DFT results

Calculations on electrons in SrGaSbO (P63mc) with r2SCAN with spin–orbit coupling yield a thermoelectric power at 900 K and a carrier density of 1e+18 cm⁻³ of -682 uV/K, a thermoelectric power at 900 K and a carrier density of 1e+19 cm⁻³ of -489 uV/K, a thermoelectric power at 900 K and a carrier density of 1e+20 cm⁻³ of -294 uV/K and a thermoelectric power at 900 K and a carrier density of 1e+21 cm⁻³ of -119 uV/K.